DFT results

compound	system	method	remark	result
neutral Sb atom interacting with a neutral Xe atom in vacuum	zero of energy at infinitely separated atoms, lowest electronic state obtained	scalar-relativistic r2SCAN	not checked against measurements	two-body interaction energy at 0.35 Å separation 9899.7 eV; two-body interaction energy at 0.4 Å separation 6947.4 eV; two-body interaction energy at 0.45 Å separation 5007.0 eV; two-body interaction energy at 0.5 Å separation 3700.7 eV; two-body interaction energy at 0.6 Å separation 2076.4 eV; two-body interaction energy at 0.7 Å separation 1236.9 eV
an isolated pair of neutral S and Sr atoms	lowest electronic state found	scalar-relativistic r2SCAN	-	highest occupied orbital eigenvalue εH at 1.1 Å -2.92 eV; highest occupied orbital eigenvalue εH at 1.2 Å -2.35 eV; highest occupied orbital eigenvalue εH at 1.3 Å -2.98 eV; highest occupied orbital eigenvalue εH at 1.4 Å -2.77 eV; highest occupied orbital eigenvalue εH at 1.5 Å -3.08 eV; highest occupied orbital eigenvalue εH at 1.6 Å -2.53 eV
CHC* dissociation to C2* + H* on the NiSi(111) surface exposing both Ni and Si	-	harmonic transition-state theory on rev-vdW-DF2	this method missed its lab check on barriers; the surface itself rearranges	log10 of the forward rate constant in s⁻¹ at 200 °C 4.4; log10 of the forward rate constant in s⁻¹ at 300 °C 6.0; log10 of the forward rate constant in s⁻¹ at 400 °C 7.2; 300 °C reverse rate constant per site at unit coverages, log10(k/s⁻¹) 5.1
(0001) face of beta-Si3N4 carrying 6.0 NH2 sites and 6.0 NH sites per nm²	band of the symmetric N-H stretch of hydrogen-bonded NH2 bonded to Si (the lower in wavenumber of 2 such; 2 modes per cell) at the reacting site after the step N-MoF5* + N2H4 → N-MoF4(NHNH2)* + HF (earlier: MoF6 binds at N-H and loses F as HF; one surface proton had also moved), simulation cell of 1.5 nm²	r2SCAN+rVV10	such values missed their lab check in r2SCAN+rVV10; the product may have lower forms; rough for a hydrogen-bonded group	fundamental frequency in the Morse oscillator model 3307 1/cm